{"compound": "4H-SiC", "system": "aluminum atom occupying a silicon lattice site paired with an aluminum atom occupying a silicon lattice site, 4H polytype, charge 0, spin 1, on the quasi-cubic site of Si and the quasi-cubic site of Si, about Cs symmetry, nucleus: Si with 4 C at 1.86 to 1.90 Å, 3.75 Å from the atom with the most spin", "method": "r²SCAN on HSE06 geometries", "remark": "the ground state is unsure; probably depends on the cell's size; the isotropic part lacks core polarization", "isotropic ²⁹Si hyperfine coupling a [MHz]": 7.72, "axial ²⁹Si hyperfine coupling b (A∥ = a + 2b) [MHz]": -0.27}
{"compound": "diamond cubic Si", "space_group": "Fd-3m", "system": "Sn on Si's site next to Te on Si's site, charge +1, spin 1/2, about C3v symmetry, nucleus: Si with 3 Si at 2.33 to 2.34 Å and 1 Te at 2.63 Å, with the most spin, mean of 3 alike", "method": "PBEsol on HSE06 geometries", "remark": "probably depends on the cell's size; the isotropic part lacks core polarization", "isotropic ²⁹Si hyperfine coupling a [MHz]": -8.20, "axial ²⁹Si hyperfine coupling b (A∥ = a + 2b) [MHz]": -8.20}